Computed values

elementary step Al(acac)(CH3CH(CH2)CH3)2* → Al(CH3CH(CH2)CH3)2* + acac* over IrAl(110) with mixed Al/Ir termination, acac: acetylacetonate / harmonic transition-state theory on optB88-vdW//rev-vdW-DF2 (remark: the same calculation in rev-vdW-DF2 missed its lab check on barriers; an earlier saddle may be higher; no saddle, and the path may rise further) / log10 of the forward rate constant in s⁻¹ (200 °C): 7.9 / log10 of the forward rate constant in s⁻¹ (300 °C): 8.7 / log10 of the forward rate constant in s⁻¹ (400 °C): 9.3 / log10 of the backward rate constant in s⁻¹ (300 °C, per site at unit coverages): 9.3 / log10 of the reaction probability per collision from the gas (300 °C): 0.0
AlN, Ni in an interstitial position, defect conc. 1E20/cm³, charge 0 / r²SCAN + T-matrix and Boltzmann transport (remark: this method missed its lab check) / lattice thermal conductivity at 300 K (perpendicular to c): 151 W/(m K) / lattice thermal conductivity at 300 K (along c): 153 W/(m K)
Al (Fm-3m), V_Al–V_Al divacancy / RPBE + transition-state theory with r²SCAN vibrations (remark: the same calculation in r2SCAN missed its lab check on diffusion in compounds, but not in pure metals) / log10 of the defect's own diffusion coefficient in cm²/s at 300 °C: -5.7
an isolated pair of neutral Cr and As atoms, lowest electronic state found, relative to the separate atoms / scalar-relativistic ωB97M-V (remark: not checked against measurements) / interaction energy (0.6 Å apart): 712.3 eV / interaction energy (0.7 Å apart): 429.3 eV / interaction energy (0.8 Å apart): 268.4 eV / interaction energy (0.9 Å apart): 168.4 eV / interaction energy (1 Å apart): 106.0 eV / interaction energy (1.1 Å apart): 67.26 eV
SiH2(NMe2)2 adsorbed on α-quartz SiO2(0001) with 9.7 geminal silanols per nm², coverage 0.70 per nm², intact / RPBE-D3//r²SCAN+rVV10 (remark: the same calculation in r2SCAN+rVV10 missed its lab check) / adsorption energy (negative if bound): -0.59 eV
a-SiCN:H (39 at.% H, Si36N22C28H54), one HCl molecule / rev-vdW-DF2 on r²SCAN+rVV10 geometries (remark: not checked against measurements; the glass is a bond-switching model; for the intact gas, which may also react with the glass; in some cells what the saddle joins is unconfirmed, or the top is approximate, as no saddle converged, or the gas reacts beyond the saddle, or one of the path's saddles is unconfirmed, so the barrier may be too low) / barrier to permeation (highest point of the easiest path through the glass, relative to the free gas, median over 5 cells): 0.74 eV / barrier to diffusion (highest point of the easiest path through the glass, relative to the lowest site, median over 5 cells): 1.08 eV
amorphous InGaZnO4 with 6.9×10¹⁴ OH/cm², reaction O-H* + HfCl4 → O-HfCl3* + HCl, supercell area of 1.16 nm² / optB88-vdW//r²SCAN+rVV10 (remark: r2SCAN+rVV10 missed its lab check on barriers; includes a rearrangement of the surface; one patch of a glass that a learned potential made; the adsorbed molecule has a nearly broken bond; the slab has a lower form) / activation barrier (from the adsorbed state): 1.42 eV
the gas-phase oxidative addition Ru(dmbd)(CO)2 + SiH2Cl2 → Ru(SiH2Cl)(dmbd)Cl(CO)2, dmbd: 2,3-dimethylbutadiene / ωB97M-V//ωB97X-D3(BJ) (remark: this method missed its lab check on transition metals' reaction enthalpies) / reaction enthalpy at 298 K: -69.6 kJ/mol / Gibbs energy of reaction at 100 °C and 1 bar: -0.8 kJ/mol / Gibbs energy of reaction at 200 °C and 1 bar: 17.5 kJ/mol / Gibbs energy of reaction at 300 °C and 1 bar: 35.7 kJ/mol / Gibbs energy of reaction at 400 °C and 1 bar: 53.6 kJ/mol
post-reaction complex of the gas-phase protolysis Rh(CH2CHCH2)3 + HCOOH → Rh(CH2CHCH2)2(HCOO) + CH3CHCH2, singlet spin state / PBE0-D3(BJ)//ωB97X-D3(BJ) (remark: not checked against measurements) / enthalpy at 298 K relative to the separated reactants: -46.9 kJ/mol
the fourth transition state in the aqueous oxidation of the Ge-Si bond of Ge(OH)3-SiH3 (a cluster model of SiGe) by peracetic acid, 3 further explicit waters, etchant at 1 mol/L, multistep oxidation; at this point: Ge-O forms, O-O breaks and H transfer / B3LYP-D4/C-PCM / Ge-Si distance (bond to the leaving group): 3.183 Å / magnitude of the imaginary frequency: 385 cm-1 / Ge-O distance (forming bond): 2.430 Å / angle between the forming bond and the bond to the leaving group: 33 degrees
a free-standing (110) film of 10 cation layers cut from polar orthorhombic (Pca21) HfO2, polar axis c, bare / PBEsol on r²SCAN+rVV10 geometries (remark: not checked against measurements) / surface energy (mean of both faces): 1.69 J/m² / energy relative to the bulk monoclinic (P21/c) phase: 443.7 meV per cation / energy of the crystal that it was cut from relative to the bulk monoclinic (P21/c) phase: 60.0 meV per cation / magnitude of the difference between its faces' vacuum levels: 0.01 eV
gaseous InCl2Br, name: bromodichloroindium / ωB97M-V without VV10//ωB97X-D3(BJ) / dipole moment: 0.50 D
In(acac)3 adsorbed on bare wurtzite ZnO(10-10), adsorbed without dissociation, 0.54/nm² / RPBE-D3//r²SCAN+rVV10 (remark: not checked against measurements; partly dissociated, with a bond stretched by over 18%) / adsorption energy (negative if bound): -3.70 eV
GaAs, Zn incorporated on the Ga sublattice, charge -1, atom: Ga with 4 As at 2.43 to 2.47 Å, 4.0 Å from the defect / PBEsol ΔSCF on r²SCAN geometries (remark: such values missed their lab check, which had only other elements; one k-point can split like atoms by about 0.3 eV) / core-level Ga 2p binding-energy shift (relative to the perfect crystal): -0.26 eV
amorphous 4:2:3 indium-gallium-zinc oxide, Ga atom (bonded to 4 O; 2.67 Å from the defect) at interstitial H (charge -1; as H on metal; nearest metals In at 1.8 Å, Ga at 2.3 Å, Ga at 2.7 Å, Zn at 2.8 Å and Zn at 3.0 Å) / r²SCAN (remark: such values missed their lab check; a learned potential made the glass; usually not the lowest form at this charge) / quadrupole coupling C_Q of ⁷¹Ga: -11.6 MHz / field-gradient asymmetry η: 0.78
Cu3Au (Pm-3m), slip by 1/6[11-2] on (111), between atomic planes 2.16 Å apart / LDA on r²SCAN geometries (remark: not checked against measurements) / unstable stacking fault energy (relaxed only along the normal): 217 mJ/m² / fault energy after the whole slip (relaxed only along the normal): 188 mJ/m²
H–Si(100)(2×1) with one Si–H bond per dimer atom, surface Si atom (bonded to 3 Si, and to O of the adsorbate; level with the adsorbate-free surface's top heavy atom) beside reacted benzaldehyde (turned into C7H7O (with H from the slab, on Si)), coverage = 0.85/nm2 / r²SCAN on r²SCAN+rVV10 geometries (remark: other products may be lower) / Bader charge of Si (ground state): 0.90 e / Bader charge of Si (with the core hole, counting its charge): -0.23 e
otherwise clean Si(001)-2×1, with one P atom in the nearest like top site that isn't bonded to the site, reaction SiH2* → SiH* + H* (decomposition of an adsorbed fragment; the group's H moves to a surface Si atom that is two bonds from its site) bridging the two atoms of one dimer (Si and Si), 2.36 nm² cell / transition-state theory on rev-vdW-DF2//r²SCAN+rVV10 (remark: r2SCAN+rVV10 missed its lab check on barriers) / log10 of the rate constant of crossing the barrier in s⁻¹ (400 °C): 8.3 / log10 of the rate constant of crossing the barrier in s⁻¹ (600 °C): 9.4 / log10 of the rate constant of crossing the barrier in s⁻¹ (800 °C): 10.1 / log10 of the rate constant of crossing the barrier in s⁻¹ (1000 °C): 10.5
gaseous CoOF⁺, quartet, cation of: fluorooxocobalt / PBE0-D3(BJ)//ωB97X-D3(BJ) (remark: the doublet is spin-contaminated, so the true gap may differ much; a ground state's spin is unsure) / electronic energy of the doublet relative to the quartet: 0.21 eV
rock-salt Al0.83Sc0.17N doped with 12.5 at.% Y (cation basis), stress-free, Al34Sc8Y6N48 SQS supercell, one configuration / r²SCAN+rVV10 / mean Bader charge of Al: 2.52 e / mean Bader charge of Sc: 1.89 e / mean Bader charge of Y: 1.97 e / mean Bader charge of N: -2.34 e
CoSi (P213), free-standing (100) slab, 0.66 nm thick,, thickness 12 atomic layers, each face terminated by Co and Si and cut 0.87 Å above the subsurface Co/Si layer, ordered N adatoms on the top face only, areal density 5.2 nm⁻² / PBEsol on rescaled r²SCAN geometries (remark: functionals differ widely on its moments) / density of states at the Fermi level (per atom of the conductor): 0.796 states/(eV atom)
(22-45) symmetric tilt grain boundary about the [1-100] axis in hcp Zr / r²SCAN (remark: this method missed its lab check; may depend on the cell's size) / grain boundary energy: 0.6 J/m² / excess volume per area: 0.01 Å
reaction Ir(cod)(Cp)* → Ir(Cp)* + cod* on Ir(111), cod: 1,5-cyclooctadiene / r²SCAN+rVV10//rev-vdW-DF2 (remark: this method puts whole depositions too far uphill) / reaction energy (each species adsorbed separately): -2.41 eV
a free-standing (101) film of 6 cation layers cut from tetragonal (P42/nmc) ZrO2, indexed on a 3.6 × 3.6 × 5.2 Å cell, 1×2 cell, bare / r²SCAN+rVV10 (remark: not checked against measurements) / surface energy (mean of both faces): 1.44 J/m² / energy relative to the bulk monoclinic (P21/c) phase: 402.5 meV per cation / energy of the crystal that it was cut from relative to the bulk monoclinic (P21/c) phase: 60.9 meV per cation / magnitude of the difference between its faces' vacuum levels: 0.00 eV